First-principles data

[SevenNet-l3i5 (machine-learned potential)] LaScSb (P4/nmm): volume = 29.0 Å3/atom
[PBEsol] LuNi2Si2 (I4/mmm), -1% [100] uniaxial strain: volume = 14.0 Å3/atom